Computed values

gas-phase dissociative ionization e⁻ + SiF(OMe)2 → Si(OMe)2 + F⁺ + 2 e⁻ by r2SCAN-D4//ωB97X-D3(BJ) (remark: not checked against measurements) => thermochemical reaction threshold ΔE(0 K) 22.30 eV